Computed values

Within PBE, Au2RbCs in Pmmn is found to have a volume of 48.2 Å³/atom.
Within r2SCAN, HgPbF6 in P-6 is found to have a computed band gap of 1.55 eV.
Within r2SCAN+rVV10, NiTa3Se in Pmc21 is found to have a volume of 15.6 Å³/atom.
WMnZnBr7 in C2221 (double counting: following, kelvin: 600) was studied in PBEsol+DMFT at 600 K, where its magnetic ions' share of the states at the poorer edge of the gap by DMFT, taken as 0 if there is no gap or a wide band sets it equals 0.0 %.
Within PBE, LuSeCl in P21/c is found to have a magnetic moment of 0.00 μB/atom.
Within HSE06, Mg3Ni2F12 in R3 is found to have a band gap by HSE06 of 2.50 eV.
Within DD-RSH-CAM with spin-orbit coupling, LuAlO3 in Pnma is found to have a computed band gap of 9.09 eV.
AuSrP in P63/mmc was studied in r2SCAN, where its density equals 7.55 g/cm³, its energy above competing phases equals -106 meV/atom, its cohesive energy equals 3.92 eV/atom and its states at Fermi level equals 0.04 per eV per atom.
Within r2SCAN+rVV10, VAg2KS4 in Ama2 is found to have a magnetic moment of 0.00 μB/atom.
ReRuCl7 in C2 was studied in r2SCAN+rVV10, where its largest atomic moment equals 1.20 μB, its magnetisation equals 0.00 T and its lead of parallel spins over the best other order equals -3 meV per magnetic atom.
Within PBE, Ir2Zr2Si in C2/c is found to have a magnetic moment of 0.00 μB/atom.
Within HSE06, W2BaO7 in P-6m2 is found to have a volume of 30.1 Å³/atom.